First-principles data

## O adlayer on a monolayer Tc film on the Ir(111) substrate
r²SCAN (VASP, free layers: 2, k points: 12, layers: 4) results
O adsorption energy at 1/4 ML coverage: -3.90 eV
O adsorption energy (θ = 1/4 → 1/2 ML): -3.58 eV
differential O chemisorption energy (1/2 → 1 ML): -3.18 eV

## oxygen adsorbed on -2%-strained Re(0001) with a subsurface Tc layer
r²SCAN (our DFT code, free layers: 2, k points: 18, layers: 4) results
O adsorption energy at 1/4 ML coverage: -3.66 eV
adsorbate-induced work function change at 1/4 ML: 0.09 eV

## O adlayer on a monolayer Al film on the Pt(111) substrate
r²SCAN (VASP, free layers: 2, k points: 12, layers: 4) results
O adsorption energy at 1/4 ML coverage: -4.88 eV
out-of-plane O vibration frequency at 1/4 monolayer: 460 cm-1

## atomic oxygen on the Ru monolayer supported on Rh(111) at a strain of +8.5%
the mean of r²SCAN and BEEF-vdW results
O adsorption energy at 1/4 ML coverage: -3.46 eV
out-of-plane O vibration frequency at 1/4 monolayer: 386 cm-1
ΔE<sub>swap</sub> of the top two layers with O adsorbed: 0.041 eV per atom

## oxygen adsorbed on +2.5%-strained Pt(111) with a subsurface Ir layer
PET-MAD (a learned potential) results
O adsorption energy at 1/4 ML coverage: -2.22 eV
O adsorption energy (θ = 1/4 → 1/2 ML): -1.67 eV
differential O chemisorption energy (1/2 → 1 ML): -0.79 eV
out-of-plane O vibration frequency at 1/4 monolayer: 424 cm-1

## atomic oxygen on a +2% strained Rh(111) surface
the mean of r²SCAN and BEEF-vdW results
O adsorption energy at 1/4 ML coverage: -2.00 eV
O adsorption energy (θ = 1/4 → 1/2 ML): -1.64 eV
differential O chemisorption energy (1/2 → 1 ML): -0.98 eV
adsorbate-induced work function change at 1/4 ML: 0.49 eV
out-of-plane O vibration frequency at 1/4 monolayer: 429 cm-1
ΔE<sub>swap</sub> of the top two layers with O adsorbed: 0.00 eV per atom

## oxygen on a monolayer of Ru on Pd(111) at -2% strain
r²SCAN (our DFT code, free layers: 2, k points: 12, layers: 4) results
O adsorption energy at 1/4 ML coverage: -3.20 eV

## O on the Ni(111)-supported Co monolayer with an interlayer of Cu (slab strained by -2%)
r²SCAN (VASP, free layers: 2, k points: 12, layers: 4, vacuum ang: 15) results
O adsorption energy at 1/4 ML coverage: -2.74 eV
adsorbate-induced work function change at 1/4 ML: 0.01 eV

## oxygen adsorbed on +7.5%-strained Tc(0001) with a subsurface W layer
PET-MAD (a learned potential) results
O adsorption energy at 1/4 ML coverage: -4.69 eV
O adsorption energy (θ = 1/4 → 1/2 ML): -4.62 eV
differential O chemisorption energy (1/2 → 1 ML): -3.85 eV
out-of-plane O vibration frequency at 1/4 monolayer: 485 cm-1

## atomic oxygen on the Os monolayer supported on Pt(111) at a strain of +8.95%
r²SCAN (VASP, four layers) results
O adsorption energy at 1/4 ML coverage: -4.36 eV
out-of-plane O vibration frequency at 1/4 monolayer: 349 cm-1

## atomic oxygen on a -2% strained V(110) surface
the mean of r²SCAN and BEEF-vdW results
O adsorption energy at 1/4 ML coverage: -5.08 eV
O adsorption energy (θ = 1/4 → 1/2 ML): -4.40 eV
differential O chemisorption energy (1/2 → 1 ML): -3.33 eV
adsorbate-induced work function change at 1/4 ML: -0.21 eV
out-of-plane O vibration frequency at 1/4 monolayer: 507 cm-1
ΔE<sub>swap</sub> of the top two layers with O adsorbed: 0.00 eV per atom

## O adlayer on a monolayer Mo film on the Au(111) substrate
BEEF-vdW (Quantum ESPRESSO, free layers: 2, k points: 12, layers: 4) results
O adsorption energy at 1/4 ML coverage: -4.65 eV

## O on a monolayer Fe skin over a Cr interlayer on Fe(110)
the mean of r²SCAN and BEEF-vdW results
remark: unreliable for Cr and the heavier lanthanides
O adsorption energy at 1/4 ML coverage: -3.36 eV
out-of-plane O vibration frequency at 1/4 monolayer: 483 cm-1
ΔE<sub>swap</sub> of the top two layers with O adsorbed: -0.47 eV per atom

## atomic oxygen on a +6.5% strained Ir(111) surface
BEEF-vdW (VASP, free layers: 3, k points: 16, layers: 6) results
O adsorption energy at 1/4 ML coverage: -2.11 eV
adsorbate-induced work function change at 1/4 ML: 0.00 eV

## O on 2 ML Rh/Os(0001)
the mean of r²SCAN and BEEF-vdW results
O adsorption energy at 1/4 ML coverage: -2.21 eV
O adsorption energy (θ = 1/4 → 1/2 ML): -1.54 eV
differential O chemisorption energy (1/2 → 1 ML): -0.88 eV
ΔE<sub>swap</sub> of the top two layers with O adsorbed: 0.00 eV per atom

## atomic oxygen on a +2% strained Ta(110) surface
the mean of r²SCAN and BEEF-vdW results
O adsorption energy at 1/4 ML coverage: -5.13 eV
adsorbate-induced work function change at 1/4 ML: -0.38 eV
ΔE<sub>swap</sub> of the top two layers with O adsorbed: 0.00 eV per atom

## oxygen adsorbed on +2%-strained Pd(111) with a subsurface Pt layer
the mean of r²SCAN and BEEF-vdW results
O adsorption energy at 1/4 ML coverage: -1.42 eV
out-of-plane O vibration frequency at 1/4 monolayer: 434 cm-1
ΔE<sub>swap</sub> of the top two layers with O adsorbed: 0.096 eV per atom

## O on the Rh(111)-supported Ru monolayer with an interlayer of Ir (slab strained by +2%)
PET-MAD (a learned potential) results
O adsorption energy at 1/4 ML coverage: -3.81 eV
O adsorption energy (θ = 1/4 → 1/2 ML): -3.43 eV
differential O chemisorption energy (1/2 → 1 ML): -2.48 eV
out-of-plane O vibration frequency at 1/4 monolayer: 512 cm-1

## oxygen on a monolayer of Al on Mo on Al(111)
r²SCAN (VASP, free layers: 3, k points: 16, layers: 7) results
O adsorption energy at 1/4 ML coverage: -4.35 eV
O adsorption energy (θ = 1/4 → 1/2 ML): -4.60 eV
differential O chemisorption energy (1/2 → 1 ML): -5.42 eV

## O adlayer on a monolayer Pd film on the Au(111) substrate
BEEF-vdW (VASP, free layers: 2, k points: 12, layers: 4) results
O adsorption energy at 1/4 ML coverage: -1.11 eV
O adsorption energy (θ = 1/4 → 1/2 ML): -0.79 eV

## oxygen on Ag(111) at -2% strain
the mean of r²SCAN and BEEF-vdW results
O adsorption energy at 1/4 ML coverage: -0.24 eV
O adsorption energy (θ = 1/4 → 1/2 ML): 0.71 eV
differential O chemisorption energy (1/2 → 1 ML): 1.69 eV
adsorbate-induced work function change at 1/4 ML: 1.37 eV
out-of-plane O vibration frequency at 1/4 monolayer: 386 cm-1
ΔE<sub>swap</sub> of the top two layers with O adsorbed: 0.00 eV per atom

## atomic oxygen on a -2% strained Cu(111) surface
BEEF-vdW (Quantum ESPRESSO, free layers: 2, k points: 12, layers: 4) results
O adsorption energy at 1/4 ML coverage: -1.31 eV
adsorbate-induced work function change at 1/4 ML: 1.11 eV

## oxygen adsorbed on -1%-strained Re(0001) with a subsurface Os layer
BEEF-vdW (VASP, free layers: 2, k points: 12, layers: 6, spin orbit: False) results
O adsorption energy at 1/4 ML coverage: -3.40 eV
out-of-plane O vibration frequency at 1/4 monolayer: 533 cm-1

## atomic oxygen on a +1% strained Co(0001) surface
BEEF-vdW (VASP, free layers: 2, layers: 4) results
O adsorption energy at 1/4 ML coverage: -2.33 eV
adsorbate-induced work function change at 1/4 ML: 0.85 eV